DFT results

* ScPt3Al2 (P63/mmc): r²SCAN+SOC mean density of states in a window of roughly ±0.4 eV centred on E_F 0.262 states/eV per atom
* Mg2RhAl4Ge2 (C2/m), substitutional In impurity at the Al site, 1/16 substitution: DFT (PBEsol) mean density of states in a window of roughly ±0.4 eV centred on E_F 0.264 states/eV per atom
* Sc3Si (Pnma), neutral Sc vacancy (3-fold site), supercell size: 32 atoms: MGGAC mean density of states in a window of roughly ±0.4 eV centred on E_F 0.967 states/eV per atom
* ZrPd5Ga (P4/mmm), neutral Pd vacancy (12-fold site), supercell size: 28 atoms: optPBE-vdW mean density of states in a window of roughly ±0.4 eV centred on E_F 0.209 states/eV per atom
* FeCo2NiB4 (Pm), substitutional Cr impurity at the Fe site, 1/4 substitution: DFT (PBEsol) mean density of states in a window of roughly ±0.4 eV centred on E_F 0.459 states/eV per atom
* TiAu8 (I4/mmm): MS-PBEl mean density of states in a window of roughly ±0.4 eV centred on E_F 0.638 states/eV per atom
* Ru2O5 (C2/c), substitutional Cl impurity at the O site (site 3 of 3), 1/20 substitution: BLYP mean density of states in a window of roughly ±0.4 eV centred on E_F 0.663 states/eV per atom
* TiAl3N4 (I4/mmm), neutral Al antisite on the Ti site, supercell size: 40 atoms: HISS mean density of states in a window of roughly ±0.4 eV centred on E_F 0.154 states/eV per atom
* Mg2TaPd9 (P4/mmm), neutral Pd vacancy (site 3 of 4), supercell size: 24 atoms: r²SCAN-L mean density of states in a window of roughly ±0.4 eV centred on E_F 0.638 states/eV per atom
* Ba3MgCd3Au4 (Cm): DFT (r2SCAN) mean density of states in a window of roughly ±0.4 eV centred on E_F 0.503 states/eV per atom, mixing enthalpy with respect to Immm Ba3Mg4Au4 and Immm Ba3Cd4Au4 -6.001 meV atom⁻¹
* PtPd3In4 (R-3m): DFT (PBEsol) mean density of states in a window of roughly ±0.4 eV centred on E_F 0.371 states/eV per atom
* Hf2TaS4Se2 (P-3m1), substitutional Te impurity at the S site (site 1 of 2), 6.25% Te-doped: rVV10 (remark: doubtful: the k-mesh, or the interpolation on it, may be too coarse) mean density of states in a window of roughly ±0.4 eV centred on E_F 0.284 states/eV per atom
* Co2FeSi (Fm-3m), substitutional Pt impurity at the Si site, 1/8 substitution: BEEF-vdW mean density of states in a window of roughly ±0.4 eV centred on E_F 0.795 states/eV per atom, spin polarization near E_F -50.67 %, net spin magnetization integrated over the cell 43.28 Bohr magnetons, largest atomic spin magnetic moment 2.852 Bohr magnetons
* FeRhNi6 (P4/mmm): r²SCAN+rVV10 mean density of states in a window of roughly ±0.4 eV centred on E_F 0.966 states/eV per atom, spin polarization near E_F -67.88 %, largest atomic spin magnetic moment 3.206 Bohr magnetons
* Li2Mn2TiSe6 (P-31m): DFT (r2SCAN) mean density of states in a window of roughly ±0.4 eV centred on E_F 0.363 states/eV per atom, spin polarization near E_F 93.77 %, largest atomic spin magnetic moment 3.941 Bohr magnetons
* MgY4Ag5 (P4/mmm): r²SCAN+D3(BJ)-ATM mean density of states in a window of roughly ±0.4 eV centred on E_F 0.646 states/eV per atom
* L12 FePd3 (Pm-3m), substitutional Sb impurity at the Fe site, 11.1% Sb-doped: LDA (VWN) mean density of states in a window of roughly ±0.4 eV centred on E_F 1.072 states/eV per atom, spin polarization near E_F -50.47 %, net spin magnetization integrated over the cell 33.65 Bohr magnetons, largest atomic spin magnetic moment 3.256 Bohr magnetons
* Ti2Mo2Rh (I4/mmm), Hf substituting for Mo, 1 in 10: hybrid DFT (HSE06) mean density of states in a window of roughly ±0.4 eV centred on E_F 0.387 states/eV per atom
* Ca2Pt4AgGa3 (P-4m2), neutral Pt vacancy (site 3 of 3), 40-atom cell: TM mean density of states in a window of roughly ±0.4 eV centred on E_F 0.364 states/eV per atom
* La5Ir2Sb (Fmmm): HISS mean density of states in a window of roughly ±0.4 eV centred on E_F 0.697 states/eV per atom
* Ru5Rh3Co4 (P3m1), substitutional Ni impurity at the Co site (next to 6 Co, 3 Rh and 3 Ru), 25% Ni-doped: hybrid DFT (HSE06) mean density of states in a window of roughly ±0.4 eV centred on E_F 0.605 states/eV per atom, spin polarization near E_F -3.66 %, net spin magnetization integrated over the cell 8.246 Bohr magnetons, largest atomic spin magnetic moment 2.273 Bohr magnetons
* HfSb2 (P4/nmm), substitutional Zr impurity at the Hf site, 1/8 substitution: r²SCAN+SOC mean density of states in a window of roughly ±0.4 eV centred on E_F 0.321 states/eV per atom
* L12 TiPt3 (Pm-3m), Al substituting for Pt, 1 in 24: HSE03 mean density of states in a window of roughly ±0.4 eV centred on E_F 0.625 states/eV per atom
* SrZn5 (P6/mmm), substitutional Ga impurity at the Zn site (6-fold site), 1/30 substitution: DFT (r2SCAN) mean density of states in a window of roughly ±0.4 eV centred on E_F 0.347 states/eV per atom